First-principles data

* ZrNbGe₂Sb₂ [P4mm, no. 99]: r2SCAN quadrupole coupling size (Nb) 45.9 MHz, highest NQR line (Nb) 7.64 MHz, field gradient Vzz (Ge) -15.2 ×10²¹ V/m², field gradient's asymmetry (Ge) 0.02, quadrupole coupling size (Ge) 71.8 MHz, highest NQR line (Ge) 12.0 MHz
* Sr₃Ir₄Ga₄ [I4̄3m, no. 217]: r2SCAN quadrupole coupling size (Ga) 45.4 MHz, highest NQR line (Ga) 22.7 MHz
* SrAuScSe₃ [C2/m, no. 12]: r2SCAN quadrupole coupling size (Sc) 8.24 MHz, highest NQR line (Sc) 1.75 MHz
* Bi₂CoPd₃O₈ [P1̄, no. 2]: r2SCAN+U quadrupole coupling size (Co) 29.5 MHz, highest NQR line (Co) 6.02 MHz
* C₁₂H₁₆N₂O₆S₂ [P2₁/c, no. 14]: r2SCAN+rVV10 quadrupole coupling size (S) 2.43 MHz, highest NQR line (S) 1.36 MHz
* CaPdZnAl [R3m]: r2SCAN quadrupole coupling size (Pd) 144 MHz, highest NQR line (Pd) 43.2 MHz, field gradient Vzz (Zn) 8.32 ×10²¹ V/m², field gradient's asymmetry (Zn) 0.00, quadrupole coupling size (Zn) 24.5 MHz, highest NQR line (Zn) 7.36 MHz
* Ag₅ZnGa₂ [Immm, no. 71]: r2SCAN quadrupole coupling size (Ga) 17.8 MHz, highest NQR line (Ga) 8.99 MHz
* TiCrSi [Pnma]: r2SCAN quadrupole coupling size (Cr) 7.66 MHz, highest NQR line (Cr) 4.28 MHz, field gradient Vzz (Si) -1.03 ×10²¹ V/m², field gradient's asymmetry (Si) 0.45
* SrCa₂InO [P4/mmm, no. 123]: r2SCAN+rVV10 quadrupole coupling size (Ca) 3.77 MHz, highest NQR line (Ca) 0.804 MHz, field gradient Vzz (In) -7.74 ×10²¹ V/m², field gradient's asymmetry (In) 0.00, quadrupole coupling size (In) 145 MHz, highest NQR line (In) 24.1 MHz
* Y₃Mg₃IrCuAl [P6̄, no. 174]: r2SCAN quadrupole coupling size (Al) 6.49 MHz, highest NQR line (Al) 1.95 MHz
* CaInAs [P4/nmm, no. 129]: r2SCAN+rVV10 quadrupole coupling size (In) 390 MHz, highest NQR line (In) 65.0 MHz, field gradient Vzz (As) 9.80 ×10²¹ V/m², field gradient's asymmetry (As) 0.00, quadrupole coupling size (As) 73.7 MHz, highest NQR line (As) 36.8 MHz
* Ba₂LaGaSe₅ [P1̄, no. 2]: r2SCAN+rVV10 quadrupole coupling size (Ga) 16.9 MHz, highest NQR line (Ga) 9.56 MHz
* BaAlSi [Pnma]: r2SCAN quadrupole coupling size (Al) 4.31 MHz, highest NQR line (Al) 1.26 MHz, field gradient Vzz (Si) 2.74 ×10²¹ V/m², field gradient's asymmetry (Si) 0.40
* NaLiPdSe₂ [Cmc2₁, no. 36]: r2SCAN quadrupole coupling size (Li) 0.083 MHz, highest NQR line (Li) 0.042 MHz
* Bi₂Cu₂InO₄S₂ [I4/mmm, no. 139]: r2SCAN+rVV10 quadrupole coupling size (S) 6.45 MHz, highest NQR line (S) 3.23 MHz
* V₂CuGa [Pmmm, no. 47]: r2SCAN quadrupole coupling size (Cu) 25.2 MHz, highest NQR line (Cu) 13.1 MHz, field gradient Vzz (Ga) -7.58 ×10²¹ V/m², field gradient's asymmetry (Ga) 0.55, quadrupole coupling size (Ga) 31.4 MHz, highest NQR line (Ga) 16.5 MHz
* Sr₈GaAl₂ [C2/m, no. 12]: r2SCAN quadrupole coupling size (Al) 5.10 MHz, highest NQR line (Al) 1.41 MHz
* Ta₂VFe₅B₂ [P4/mbm, no. 127]: r2SCAN quadrupole coupling size (V) 1.21 MHz, highest NQR line (V) 0.259 MHz, field gradient Vzz (B) -0.23 ×10²¹ V/m², field gradient's asymmetry (B) 0.62, quadrupole coupling size (B) 0.228 MHz, highest NQR line (B) 0.121 MHz
* TaMoC [P4/nmm, no. 129]: r2SCAN quadrupole coupling size (Mo) 2.57 MHz, highest NQR line (Mo) 0.772 MHz, field gradient Vzz (C) -0.68 ×10²¹ V/m², field gradient's asymmetry (C) 0.00
* Hf3Zr3CoAs2 [P-62m]: r2SCAN quadrupole coupling size (Zr) 22.9 MHz, highest NQR line (Zr) 6.17 MHz, field gradient Vzz (Co) 8.96 ×10²¹ V/m², field gradient's asymmetry (Co) 0.00, quadrupole coupling size (Co) 91.0 MHz, highest NQR line (Co) 19.5 MHz
* CaAu2ZnGa [I-4m2]: r2SCAN quadrupole coupling size (Zn) 2.09 MHz, highest NQR line (Zn) 0.628 MHz, field gradient Vzz (Ga) -2.76 ×10²¹ V/m², field gradient's asymmetry (Ga) 0.00, quadrupole coupling size (Ga) 11.4 MHz, highest NQR line (Ga) 5.71 MHz
* Cs₂PoBr₂Cl₄ [I4/mmm, no. 139]: r2SCAN+rVV10 quadrupole coupling size (Cl) 27.5 MHz, highest NQR line (Cl) 13.8 MHz
* CaPtZn [P6̄2m, no. 189]: r2SCAN quadrupole coupling size (Zn) 5.94 MHz, highest NQR line (Zn) 1.60 MHz
* Zr₂Ni₄InAl [P3̄m1, no. 164]: r2SCAN quadrupole coupling size (In) 354 MHz, highest NQR line (In) 58.9 MHz, field gradient Vzz (Al) 3.96 ×10²¹ V/m², field gradient's asymmetry (Al) 0.00, quadrupole coupling size (Al) 14.0 MHz, highest NQR line (Al) 4.21 MHz
* Hf₂TiAgC [P4/mmm, no. 123]: r2SCAN quadrupole coupling size (Ti) 79.1 MHz, highest NQR line (Ti) 16.9 MHz, field gradient Vzz (Ag) -1.84 ×10²¹ V/m², field gradient's asymmetry (Ag) 0.00, field gradient Vzz (C) -0.19 ×10²¹ V/m², field gradient's asymmetry (C) 0.00
* Ca₂YbSb₂ [P3̄m1, no. 164]: r2SCAN+rVV10 quadrupole coupling size (Sb) 17.8 MHz, highest NQR line (Sb) 5.35 MHz
* LiAg2VS4 [I-42m]: r2SCAN quadrupole coupling size (S) 5.08 MHz, highest NQR line (S) 2.54 MHz
* KNa₂NiO₂ [P2₁/c, no. 14]: r2SCAN quadrupole coupling size (Ni) 66.6 MHz, highest NQR line (Ni) 38.2 MHz
* MgZr₂Ir₂ [Immm, no. 71]: r2SCAN quadrupole coupling size (Zr) 9.93 MHz, highest NQR line (Zr) 2.69 MHz
* Ca₂Pd₄GeSi [P3̄m1, no. 164]: r2SCAN quadrupole coupling size (Ge) 47.6 MHz, highest NQR line (Ge) 7.93 MHz, field gradient Vzz (Si) 4.06 ×10²¹ V/m², field gradient's asymmetry (Si) 0.00
* BaCeTcN₄ [P2₁/m, no. 11]: r2SCAN quadrupole coupling size (Tc) 21.9 MHz, highest NQR line (Tc) 3.66 MHz
* C₁₀H₂₂Br₂N₄O₂ [P1̄, no. 2]: r2SCAN+rVV10 quadrupole coupling size (Br) 45.3 MHz, highest NQR line (Br) 24.0 MHz